Relaxed structures from a DFT study of these cases:
- W on Zn's site with added H near the interface of amorphous HfO2 on amorphous InGaZn4O7
- W on Zn's site near the interface of amorphous HfO2 on amorphous InGaZn4O7

They can include metastable forms and reference structures, such as a clean host or a free molecule. Learned potentials proposed many of the starting structures, and made any amorphous part.

A periodic cell (Ga11HHf40In11O157WZn43, charge +2, net moment 1 μB), relaxed in r2SCAN:
264
Lattice="11 0 0 0 11 0 0 0 26.5684" pbc="T T T"
O 4.376 8.579 0.106
O 2.918 6.463 0.65
O 10.9 7.11 0.562
In 1.53 2.518 0.808
O 6.742 8.969 0.939
O 9.704 9.505 0.878
Zn 7.323 7.118 1.139
Zn 0.146 10.798 1.063
O 6.167 5.55 1.291
Zn 5.894 1.787 1.432
O 1.863 9.969 1.428
O 1.304 4.461 1.458
Zn 2.856 8.364 1.455
O 5.167 10.974 1.517
In 7.974 10.509 1.596
O 10.89 1.586 1.984
Zn 4.425 6.017 1.96
Zn 3.322 0.047 2.147
Zn 10.167 7.947 2.199
O 7.813 1.454 2.274
O 2.653 1.858 2.441
O 5.423 3.245 2.566
O 8.927 4.136 2.625
Zn 5.529 9.154 2.57
Ga 9.322 2.369 2.73
Zn 6.951 4.367 2.666
O 8.422 7.263 2.786
O 4.225 7.8 2.851
Zn 1.485 5.171 3.205
O 3.466 5.411 3.588
O 0.137 6.515 3.632
O 7.059 9.967 3.594
Zn 1.002 1.841 3.692
In 3.758 3.214 3.723
O 10.282 9.17 3.9
O 4.026 10.573 3.992
In 9.082 5.702 4.093
Zn 5.815 0.274 4.385
O 1.74 3.518 4.41
O 9.98 1.88 4.472
Zn 8.227 8.688 4.457
O 7.132 4.881 4.587
Ga 3.627 7.031 4.595
O 2.211 8.356 4.563
Zn 10.172 10.947 4.677
Ga 0.429 7.956 4.76
O 5.054 2.078 5.029
O 1.293 0.296 5.088
Ga 2.768 10.032 5.154
Zn 6.408 3.372 5.45
O 5.096 7.392 5.649
O 8.318 7.19 5.675
O 10.108 4.958 5.836
Zn 1.105 4.676 5.885
Zn 6.567 6.154 6.036
Zn 9.612 3.065 6.066
O 8.943 10.386 6.077
O 2.444 6.085 6.227
O 6.053 10.872 6.395
Ga 1.21 1.333 6.648
O 0.139 7.942 6.581
O 7.819 2.417 6.709
Zn 5.429 8.996 6.659
Zn 4.709 1.335 6.768
Ga 7.754 0.506 6.912
O 0.495 2.985 6.908
O 5.463 4.532 6.89
O 3.345 9.483 6.862
In 9.544 6.539 7.294
Zn 10.221 9.568 7.332
O 2.89 1.128 7.397
Zn 3.779 5.272 7.427
Zn 2.057 7.671 7.507
O 0.153 0.277 7.759
O 7.782 5.457 7.994
O 6.431 8.316 8.26
In 6.727 3.593 8.377
Ga 2.75 10.467 8.441
O 5.268 2.04 8.523
O 7.837 0.277 8.735
Zn 0.718 3.926 8.659
O 10.801 5.636 8.753
O 3.561 6.891 8.773
O 9.477 8.441 8.804
O 2.683 4.133 8.864
O 1.595 9.075 8.874
Zn 3.381 2.35 9.235
Zn 4.702 8.357 9.3
Zn 5.886 0.53 9.511
Ga 0.33 0.943 9.47
In 6.777 6.406 9.523
O 4.313 10.253 9.546
In 7.737 9.33 9.73
O 10.79 2.637 9.794
O 2.14 0.766 9.851
O 5.381 4.897 10.083
In 0.034 8.974 10.252
O 7.432 3.056 10.413
In 3.325 5.548 10.38
Ga 10.339 5.996 10.466
Zn 8.399 1.274 10.559
O 10.303 10.917 10.61
O 6.115 7.966 10.753
O 8.462 6.123 10.885
O 6.98 10.953 11.035
O 0.568 7.2 11.142
O 4.112 2.052 11.156
Zn 5.636 3.331 11.323
O 8.932 8.756 11.535
In 3.498 10.943 11.48
Zn 8.45 4.234 11.597
Zn 10.852 2.844 11.703
O 10.436 4.691 11.777
O 2.276 4.615 12.011
O 3.701 6.911 12.13
O 1.74 9.893 12.118
H 9.098 9.426 12.221
O 9.225 1.758 12.334
Zn 2.692 2.706 12.301
Ga 5.237 7.922 12.39
Zn 2.015 7.99 12.354
Zn 10.654 0.269 12.547
Zn 8.306 7.223 12.547
O 4.858 9.695 12.575
Zn 6.508 10.831 12.848
O 0.981 1.797 12.911
Zn 0.675 5.443 13.102
O 5.173 3.985 13.151
Zn 3.585 5.182 13.413
O 6.539 7.073 13.433
O 3.697 0.677 13.65
O 8.227 4.175 13.562
O 6.593 1.652 13.763
O 10.015 9.89 13.761
Ga 8.343 2.325 13.899
O 1.279 7.108 13.927
Zn 1.915 10.839 13.935
Zn 6.485 5.071 13.962
O 9.672 6.868 14.051
O 2.925 3.083 14.298
O 7.019 9.717 14.368
Hf 4.818 2.267 14.641
O 10.931 4.267 14.624
Zn 4.628 10.194 14.702
W 10.723 8.247 14.856
O 4.464 8.276 14.949
Hf 1.115 2.649 14.967
O 1.551 9.283 15.023
O 9.431 1.527 15.197
O 3.216 5.652 15.214
Hf 8.676 10.377 15.315
Hf 9.268 5.172 15.384
Hf 6.517 7.834 15.536
O 1.228 0.786 15.574
O 7.3 5.877 15.553
Hf 2.631 7.545 15.687
O 4.849 0.768 16.036
O 5.094 3.758 16.028
O 8.495 8.387 16.007
O 8.183 3.687 16.203
O 10.425 9.687 16.326
O 0.707 7.388 16.381
O 7.541 0.532 16.499
O 1.77 3.351 16.756
Hf 3.368 4.648 16.981
O 5.622 6.692 17.047
O 5.952 9.215 17.002
Hf 1.346 10.367 17.069
O 9.616 5.906 17.217
O 2.924 9.085 17.205
Hf 8.713 2.05 17.32
Hf 6.597 4.774 17.403
Hf 10.078 7.879 17.525
O 3.081 6.564 17.595
Hf 5.871 0.19 17.696
O 10.253 0.865 18.112
Hf 4.569 8.082 18.105
O 2.02 0.837 18.181
O 10.15 3.445 18.2
O 7.25 3.001 18.388
O 4.8 4.419 18.457
Hf 0.891 2.394 18.559
O 0.291 9.344 18.649
O 7.576 0.477 18.919
O 7.592 5.863 18.852
O 8.685 8.696 18.865
O 4.782 9.983 18.974
O 5.103 1.581 19.205
O 2.232 3.99 19.164
Hf 9.454 5.112 19.295
O 0.194 6.722 19.288
Hf 9.344 10.607 19.595
O 5.533 7.49 19.808
Hf 4.144 3.315 20.066
Hf 1.611 5.597 20.348
Hf 7.595 7.705 20.274
Hf 7.174 2.061 20.37
Hf 1.066 8.798 20.421
O 0.565 2.029 20.509
O 8.566 3.699 20.512
Hf 4.322 0.042 20.56
O 2.647 7.463 20.617
O 2.37 10.324 20.598
O 8.988 1.186 20.797
O 10.839 4.657 20.848
O 8.923 6.456 20.982
O 3.268 1.743 21.106
O 5.826 3.481 21.102
O 10.843 10.356 21.053
O 8.308 9.547 21.238
O 3.414 4.883 21.301
O 6.141 0.542 21.398
Hf 9.976 2.771 21.645
Hf 4.629 7.401 21.68
Hf 1.54 0.776 21.87
O 4.666 9.48 21.866
O 10.963 7.931 22.027
O 6.66 8.006 22.141
O 1.315 5.84 22.43
O 5.685 5.901 22.593
Hf 10.037 5.969 22.637
O 7.75 2.511 22.663
Hf 6.556 10.048 22.692
O 1.538 3.076 22.857
Hf 9.894 9.835 22.872
O 10.774 1.121 22.973
Hf 6.465 4.085 22.999
O 1.493 9.688 23.011
Hf 2.79 4.476 23.236
O 10.181 3.969 23.292
O 3.538 7.376 23.378
O 8.159 5.471 23.475
Hf 1.51 7.664 23.491
O 4.559 3.444 23.618
O 8.262 10.84 23.554
O 2.449 0.889 23.732
O 8.885 8.143 23.697
Hf 7.041 7.101 24.099
O 5.697 0.594 24.203
Hf 0.414 2.446 24.542
O 10.911 6.712 24.522
O 6.073 8.919 24.489
Hf 7.698 1.465 24.65
O 2.392 5.685 24.838
O 10.704 9.695 24.78
Hf 4.065 1.82 24.851
O 7.127 3.543 24.99
Zn 9.055 4.103 25.008
Hf 1.819 10.407 25.007
O 9.475 2.059 25.16
O 5.553 6.079 25.212
O 2.082 8.395 25.304
O 2.348 2.958 25.431
Hf 3.867 7.127 25.473
Hf 9.808 8.109 25.685
O 3.638 0.004 25.793
O 10.924 4.096 25.781
O 8.12 7.059 25.901
O 0.824 0.902 26.024
Hf 5.537 10.151 26.101
O 7.257 0.362 26.304
Zn 5.864 4.378 26.293
O 5.039 2.589 26.391
Hf 1.05 5.647 26.426

A periodic cell (Ga11HHf40In11O157WZn43, charge +3), relaxed in r2SCAN:
264
Lattice="11 0 0 0 11 0 0 0 26.5684" pbc="T T T"
O 4.366 8.587 0.126
O 10.905 7.083 0.539
O 2.93 6.446 0.662
In 1.477 2.475 0.873
O 6.739 8.951 0.945
O 9.711 9.466 0.876
Zn 7.319 7.099 1.11
Zn 0.155 10.749 1.097
O 6.184 5.525 1.285
Zn 5.904 1.769 1.436
O 1.286 4.436 1.49
Zn 2.863 8.332 1.49
O 1.869 9.935 1.479
O 5.171 10.962 1.513
In 7.983 10.476 1.591
O 10.873 1.524 2.042
Zn 4.438 5.976 1.956
Zn 3.336 0.023 2.157
Zn 10.186 7.901 2.185
O 7.789 1.395 2.326
O 2.641 1.811 2.479
O 5.409 3.239 2.546
O 8.933 4.061 2.621
Zn 5.522 9.133 2.571
Zn 6.96 4.332 2.651
Ga 9.306 2.295 2.789
O 8.44 7.198 2.75
O 4.242 7.755 2.86
Zn 1.494 5.135 3.236
O 3.476 5.365 3.579
O 0.146 6.497 3.611
O 7.08 9.911 3.614
Zn 0.994 1.778 3.743
In 3.76 3.176 3.718
O 10.255 9.137 3.923
O 4.081 10.529 3.991
In 9.112 5.634 4.063
Zn 5.878 0.236 4.401
O 1.75 3.467 4.43
Zn 8.224 8.566 4.371
O 9.95 1.797 4.53
O 7.161 4.814 4.581
Ga 3.637 6.979 4.596
O 2.223 8.321 4.556
Ga 0.433 7.933 4.748
Zn 10.141 10.862 4.818
O 5.106 2.023 4.989
O 1.304 0.244 5.107
Ga 2.792 9.999 5.125
Zn 6.441 3.314 5.433
O 8.334 7.114 5.616
O 5.122 7.361 5.626
O 10.126 4.893 5.796
Zn 1.115 4.617 5.916
Zn 6.572 6.106 6.004
Zn 9.621 3.02 6.101
O 2.482 6.023 6.18
O 9.066 10.33 6.333
O 6.136 10.874 6.466
O 0.196 7.856 6.566
Zn 5.491 8.986 6.579
Ga 1.224 1.282 6.672
Zn 4.731 1.334 6.729
O 7.847 2.364 6.802
O 5.426 4.472 6.824
O 3.416 9.477 6.813
O 0.496 2.926 6.919
Ga 7.845 0.465 7.039
In 9.549 6.494 7.241
O 2.93 1.126 7.366
Zn 3.761 5.197 7.448
Zn 2.103 7.616 7.423
Zn 10.451 9.431 7.575
O 0.253 0.21 7.815
O 7.748 5.41 7.927
O 6.511 8.281 8.154
In 6.659 3.601 8.346
Ga 2.813 10.45 8.396
O 5.272 2.027 8.494
Zn 0.663 3.768 8.725
O 10.705 5.435 8.654
O 3.543 6.865 8.715
O 9.541 8.127 8.791
O 1.643 9.036 8.764
O 7.829 0.211 8.941
O 2.627 4.131 8.857
Zn 3.355 2.351 9.208
Zn 4.761 8.273 9.152
Zn 5.861 0.361 9.257
In 6.837 6.335 9.495
O 4.367 10.144 9.453
Ga 0.419 0.763 9.57
In 7.935 9.157 9.584
O 2.257 0.673 9.841
O 10.818 2.432 9.854
O 5.302 4.955 9.986
Ga 10.362 6.049 10.31
O 7.412 3.342 10.421
In 3.186 5.619 10.371
O 6.146 7.919 10.6
O 10.588 10.46 10.56
Zn 7.881 1.484 10.674
In 0.958 8.906 10.693
O 8.552 6.34 10.912
O 0.873 6.881 10.965
O 4.018 2.245 11.109
O 6.238 0.544 11.192
Zn 5.555 3.453 11.295
In 3.983 0.088 11.459
Zn 8.508 4.43 11.637
O 10.468 4.645 11.632
Zn 10.738 2.708 11.747
O 8.215 9.351 11.693
O 2.336 4.638 12.027
O 2.257 9.86 12.067
Zn 9.598 10.726 12.146
O 3.892 6.785 12.161
O 9.073 1.623 12.262
Zn 2.615 2.738 12.277
Ga 5.446 7.75 12.26
Zn 8.409 7.572 12.502
O 4.935 9.476 12.59
Zn 6.73 10.402 12.643
H 0.17 8.594 12.736
Zn 0.766 5.592 12.806
O 0.995 1.866 12.955
Zn 2.938 8.312 13.013
O 5.258 4.014 13.175
O 6.678 7.089 13.45
Zn 3.639 5.136 13.456
O 3.834 0.677 13.592
O 8.339 4.191 13.577
Zn 1.877 0.129 13.669
O 1.468 7.134 13.83
O 6.658 1.692 13.945
Ga 8.358 2.327 13.912
O 9.847 9.904 13.869
Zn 6.593 5.076 13.966
O 9.714 7.054 13.971
O 2.973 3.106 14.31
W 10.96 8.446 14.46
O 6.923 9.737 14.486
Hf 4.885 2.258 14.642
O 10.978 4.362 14.616
O 1.588 9.354 14.732
Zn 4.724 10.208 14.701
Hf 1.146 2.731 14.943
O 4.243 8.267 14.896
O 9.401 1.525 15.234
O 3.214 5.638 15.257
Hf 9.37 5.297 15.38
O 1.269 0.817 15.511
Hf 8.577 10.335 15.483
O 7.327 5.909 15.59
Hf 6.475 7.816 15.573
Hf 2.522 7.457 15.756
O 0.421 7.333 16.03
O 4.818 0.789 16.07
O 5.13 3.779 16.053
O 8.306 3.802 16.216
O 8.354 8.386 16.211
O 10.47 9.587 16.21
O 7.53 0.542 16.623
O 1.779 3.364 16.782
Hf 3.388 4.62 17
O 5.508 6.684 17.027
O 5.782 9.217 16.972
Hf 1.284 10.516 17.067
Hf 8.764 2.125 17.249
O 2.712 9.061 17.174
O 9.658 5.967 17.279
Hf 6.591 4.767 17.382
O 2.956 6.54 17.626
Hf 10.083 7.939 17.597
Hf 5.801 0.21 17.737
O 10.243 0.861 18.044
Hf 4.466 8.091 18.121
O 2.002 0.894 18.214
O 10.143 3.461 18.231
O 7.242 2.958 18.338
O 4.801 4.42 18.485
Hf 0.889 2.471 18.597
O 0.216 9.445 18.629
O 7.535 5.872 18.84
O 8.682 8.687 18.872
O 7.46 0.35 19.037
O 4.645 9.999 18.953
O 5.062 1.593 19.218
O 2.223 4.017 19.191
Hf 9.377 5.117 19.315
O 0.249 6.907 19.278
Hf 9.306 10.632 19.599
O 5.504 7.529 19.78
Hf 4.132 3.337 20.091
Hf 1.615 5.668 20.326
Hf 7.56 7.733 20.282
Hf 7.143 2.038 20.357
Hf 1.028 8.82 20.385
O 0.558 2.078 20.537
O 8.516 3.72 20.5
Hf 4.274 0.051 20.574
O 2.658 7.533 20.561
O 2.325 10.36 20.574
O 8.986 1.23 20.748
O 10.825 4.723 20.801
O 8.912 6.491 20.953
O 3.246 1.759 21.14
O 5.817 3.474 21.11
O 10.817 10.381 21.063
O 3.453 5.006 21.244
O 8.301 9.549 21.233
O 6.089 0.566 21.429
Hf 9.944 2.808 21.654
Hf 4.603 7.393 21.66
Hf 1.509 0.78 21.874
O 4.616 9.485 21.869
O 10.955 7.98 22.018
O 6.621 8.027 22.135
O 1.321 5.909 22.386
O 5.674 5.898 22.587
Hf 10.024 6.015 22.639
O 7.77 2.509 22.652
Hf 6.481 10.079 22.729
Hf 9.836 9.813 22.847
O 10.762 1.202 22.944
O 1.616 3.212 22.939
Hf 6.484 4.083 22.995
O 1.559 9.726 23.011
Hf 2.869 4.612 23.203
O 10.194 4.021 23.27
O 8.14 5.476 23.436
O 3.512 7.315 23.36
Hf 1.497 7.715 23.487
O 4.566 3.469 23.637
O 8.231 10.826 23.554
O 8.88 8.1 23.658
O 2.33 0.979 23.783
Hf 7.014 7.093 24.079
O 5.687 0.576 24.213
Hf 0.479 2.45 24.542
O 10.918 6.715 24.499
O 6.034 8.901 24.498
Hf 7.709 1.465 24.664
O 10.703 9.655 24.731
Hf 4.034 1.862 24.875
O 2.4 5.671 24.867
O 7.155 3.549 24.978
Zn 9.085 4.083 24.992
Hf 1.806 10.421 25.021
O 9.498 2.053 25.12
O 5.54 6.078 25.21
O 2.094 8.404 25.3
Hf 3.858 7.137 25.487
O 2.362 2.916 25.574
Hf 9.811 8.083 25.67
O 3.63 0.008 25.769
O 10.936 4.079 25.777
O 8.113 7.053 25.874
O 0.787 0.867 26.058
Hf 5.526 10.157 26.104
O 7.27 0.349 26.308
Zn 5.882 4.375 26.275
O 5.097 2.568 26.374
Hf 1.067 5.606 26.448

A periodic cell (Ga11HHf40In11O157WZn43, charge +1, net moment 2 μB), relaxed in r2SCAN:
264
Lattice="11 0 0 0 11 0 0 0 26.5684" pbc="T T T"
O 4.366 8.589 0.117
O 10.907 7.079 0.527
O 2.93 6.446 0.663
In 1.472 2.469 0.878
O 6.738 8.95 0.941
O 9.712 9.462 0.862
Zn 7.322 7.098 1.111
Zn 0.153 10.747 1.097
O 6.186 5.524 1.281
Zn 5.898 1.769 1.445
O 1.877 9.935 1.444
O 1.28 4.434 1.486
Zn 2.874 8.332 1.503
O 5.168 10.961 1.503
In 7.987 10.471 1.595
O 10.866 1.522 2.035
Zn 4.441 5.968 1.963
Zn 3.336 0.021 2.162
Zn 10.187 7.894 2.183
O 7.786 1.399 2.311
O 2.636 1.806 2.482
O 5.389 3.248 2.529
O 8.923 4.063 2.619
Zn 5.526 9.129 2.579
Zn 6.946 4.33 2.663
O 8.437 7.204 2.743
Ga 9.3 2.297 2.792
O 4.247 7.749 2.856
Zn 1.484 5.134 3.236
O 3.469 5.361 3.57
O 0.14 6.502 3.597
O 7.082 9.915 3.607
Zn 0.984 1.778 3.747
In 3.756 3.175 3.733
O 10.26 9.141 3.91
O 4.079 10.518 3.988
In 9.098 5.64 4.067
Zn 5.874 0.231 4.416
O 1.737 3.473 4.419
Zn 8.233 8.585 4.39
O 9.948 1.797 4.525
O 2.221 8.32 4.527
O 7.146 4.819 4.583
Ga 3.627 6.961 4.615
Ga 0.433 7.934 4.744
Zn 10.144 10.86 4.832
O 5.103 2.022 4.984
O 1.298 0.237 5.099
Ga 2.788 9.991 5.128
Zn 6.446 3.31 5.449
O 8.342 7.118 5.606
O 5.131 7.357 5.609
O 10.126 4.896 5.789
Zn 1.118 4.626 5.917
Zn 6.573 6.102 6.042
Zn 9.619 3.023 6.106
O 2.493 6.027 6.168
O 9.052 10.303 6.322
O 6.125 10.871 6.459
O 0.208 7.858 6.563
Zn 5.485 8.976 6.584
Ga 1.223 1.28 6.668
Zn 4.73 1.347 6.738
O 7.845 2.357 6.792
O 5.398 4.449 6.823
O 3.389 9.449 6.817
O 0.502 2.929 6.906
Ga 7.841 0.452 7.04
In 9.543 6.5 7.246
O 2.926 1.101 7.351
Zn 2.105 7.643 7.431
Zn 3.754 5.202 7.483
Zn 10.467 9.43 7.598
O 0.22 0.233 7.801
O 7.714 5.428 7.885
O 6.508 8.276 8.143
In 6.649 3.595 8.346
Ga 2.806 10.447 8.41
O 5.252 2.02 8.509
Zn 0.654 3.756 8.719
O 10.668 5.404 8.651
O 3.52 6.881 8.702
O 9.553 8.121 8.788
O 1.607 9.064 8.789
O 7.817 0.21 8.94
O 2.604 4.142 8.877
Zn 4.767 8.264 9.148
Zn 3.351 2.37 9.232
Zn 5.852 0.347 9.267
In 6.838 6.312 9.512
O 4.351 10.135 9.468
Ga 0.41 0.762 9.563
In 7.94 9.146 9.585
O 2.251 0.696 9.837
O 10.807 2.432 9.857
O 5.253 4.984 9.987
Ga 10.399 6.04 10.314
O 7.393 3.376 10.431
In 3.074 5.684 10.39
O 10.574 10.457 10.535
O 6.15 7.926 10.589
Zn 7.851 1.511 10.673
In 0.935 8.89 10.744
O 8.581 6.354 10.906
O 0.99 6.827 10.863
O 4.012 2.253 11.133
O 6.224 0.544 11.203
Zn 5.521 3.507 11.292
In 3.964 0.098 11.474
Zn 8.516 4.452 11.639
O 10.481 4.657 11.65
Zn 10.744 2.713 11.747
O 8.212 9.337 11.707
O 2.321 4.649 12.079
O 2.228 9.882 12.108
Zn 9.572 10.744 12.105
O 3.886 6.799 12.174
Ga 5.453 7.742 12.245
O 9.063 1.649 12.253
Zn 2.611 2.755 12.293
Zn 8.462 7.56 12.532
H 10.947 8.456 12.578
O 4.916 9.466 12.585
Zn 6.725 10.371 12.624
Zn 0.75 5.579 12.886
O 0.996 1.881 12.969
Zn 2.987 8.359 13.054
O 5.256 4.023 13.192
O 6.672 7.094 13.45
Zn 3.649 5.168 13.464
O 3.84 0.677 13.619
O 8.346 4.205 13.585
Zn 1.87 0.117 13.722
O 1.469 7.209 13.794
O 9.921 9.987 13.837
Ga 8.356 2.344 13.899
O 6.665 1.701 13.969
Zn 6.598 5.092 13.959
O 9.652 6.985 14.024
O 2.987 3.11 14.336
W 10.988 8.494 14.362
O 6.921 9.741 14.48
O 10.999 4.395 14.614
Hf 4.891 2.262 14.65
Zn 4.737 10.215 14.712
Hf 1.155 2.755 14.942
O 4.265 8.274 14.919
O 1.668 9.412 14.921
O 9.384 1.548 15.233
Hf 9.372 5.341 15.35
O 3.178 5.659 15.261
Hf 8.598 10.358 15.447
O 1.228 0.864 15.528
O 7.307 5.918 15.598
Hf 6.461 7.821 15.567
Hf 2.499 7.49 15.791
O 0.447 7.39 16.042
O 4.838 0.8 16.091
O 5.132 3.793 16.055
O 8.279 3.828 16.229
O 8.325 8.414 16.23
O 10.43 9.655 16.219
O 7.566 0.513 16.655
O 1.781 3.375 16.797
Hf 3.391 4.626 16.989
O 5.505 6.675 17.037
O 5.779 9.214 16.982
Hf 1.302 10.447 16.992
Hf 8.762 2.151 17.234
O 9.654 5.995 17.262
O 2.759 9.026 17.265
Hf 6.599 4.767 17.371
Hf 10.035 7.984 17.5
Hf 5.82 0.19 17.746
O 2.956 6.516 17.66
O 10.207 0.9 18.103
Hf 4.475 8.075 18.138
O 1.982 0.855 18.168
O 10.164 3.485 18.201
O 7.228 2.924 18.334
O 4.801 4.404 18.487
Hf 0.889 2.426 18.573
O 0.214 9.432 18.588
O 7.556 5.859 18.844
O 8.696 8.684 18.9
O 4.691 9.977 18.987
O 7.442 0.319 19.077
O 5.057 1.578 19.23
O 2.225 3.975 19.218
Hf 9.419 5.136 19.285
O 0.266 6.88 19.301
Hf 9.308 10.635 19.583
O 5.524 7.5 19.796
Hf 4.136 3.323 20.082
Hf 1.634 5.653 20.309
Hf 7.574 7.717 20.284
Hf 1.022 8.791 20.336
Hf 7.149 2.03 20.356
O 0.564 2.056 20.53
O 8.543 3.703 20.465
Hf 4.283 0.035 20.586
O 2.67 7.529 20.558
O 2.332 10.333 20.561
O 8.979 1.204 20.777
O 10.839 4.711 20.803
O 8.925 6.476 20.957
O 10.825 10.358 21.042
O 3.246 1.739 21.149
O 5.824 3.465 21.111
O 3.483 5.019 21.235
O 8.294 9.542 21.26
O 6.089 0.564 21.45
Hf 9.953 2.795 21.632
Hf 4.611 7.379 21.659
Hf 1.514 0.749 21.859
O 4.628 9.468 21.881
O 10.958 7.985 22.012
O 6.629 8.007 22.139
O 1.332 5.913 22.375
O 7.782 2.514 22.65
O 5.68 5.887 22.602
Hf 10.055 5.988 22.615
Hf 6.507 10.062 22.721
Hf 9.836 9.815 22.832
O 10.776 1.189 22.935
O 1.647 3.239 22.955
Hf 6.494 4.075 22.992
O 1.582 9.732 23.014
Hf 2.901 4.636 23.194
O 10.21 4.001 23.256
O 8.161 5.471 23.436
O 3.511 7.29 23.358
Hf 1.498 7.724 23.47
O 4.579 3.466 23.64
O 8.241 10.835 23.557
O 8.87 8.122 23.671
O 2.318 0.987 23.785
Hf 7.024 7.085 24.082
O 5.697 0.576 24.219
Hf 0.498 2.446 24.527
O 10.922 6.715 24.48
O 6.049 8.898 24.496
Hf 7.714 1.463 24.667
O 10.716 9.647 24.717
Hf 4.036 1.86 24.87
O 2.41 5.654 24.875
O 7.163 3.551 24.979
Zn 9.097 4.081 24.975
Hf 1.809 10.419 25.024
O 9.507 2.054 25.108
O 5.542 6.08 25.216
O 2.097 8.396 25.289
Hf 3.855 7.133 25.49
O 2.37 2.899 25.591
Hf 9.814 8.082 25.658
O 3.636 0.003 25.755
O 10.945 4.077 25.763
O 8.121 7.042 25.875
O 0.782 0.862 26.052
Hf 5.534 10.157 26.099
O 7.285 0.339 26.305
Zn 5.888 4.371 26.278
O 5.109 2.56 26.365
Hf 1.07 5.602 26.445
